First-principles data

| Crystal | Space group | System | Theory | Magnetization M [μB/atom] |
|---|---|---|---|---|
| (100)-oriented Co3 Ru2 surface | #12 | 7.2 Å thick film | PBEsol | 0.87 |
| (110)-oriented Ni1 O4 V1 surface | #15 | 9.0 Å thick film | PBEsol | 0.17 |
| Mg2 Ni1 O2 S2 | #65 | - | LDA | 0.06 |
| La2CoMnO6 | R-3 | (11-20) surface, 10.9 Å film | r2SCAN | 0.60 |
| (11-20)-oriented Co1 Ni5 surface | #187 | 3.7 Å thick film | r2SCAN | 1.04 |
| (001)-oriented Fe8 Sn1 surface | #139 | 3.6 Å thick film | PBEsol | 2.38 |
| (10-10)-oriented Co3 Ge1 Y2 surface | #194 | 4.5 Å thick film | PBEsol | 0.30 |
| (001)-oriented Cr1 O4 U1 surface | #14 | 5.3 Å thick film | HSE06 | 0.67 |